With optB88-vdW//rev-vdW-DF2, we obtain for the reaction Al(Me-amd)* → Al* + Me-amd* on Al-terminated θ-CuAl2(001) precovered with 8.2 N per nm² (1.46 nm² cell, Me-amd: N,N'-dimethylacetamidinate) (remark: the same calculation in rev-vdW-DF2 missed its lab check on clean surfaces' barriers; the saddle has no imaginary mode on a rigid slab; the surface itself rearranges; the search may have missed a lower arrangement of the layer; may include a further rebuilding of the surface; the barrier may be too low, as DFT didn't follow the whole path; DFT didn't follow the whole path; it binds differently on the clean surface) a ΔΔE_TS (covered − clean, each vs. gas phase) of 0.47 eV.